Q: What does r2SCAN+U give for Ca2TiWO6 (space group P2_1/c, monoclinic)?
A: The volume is 12 Å^3/atom.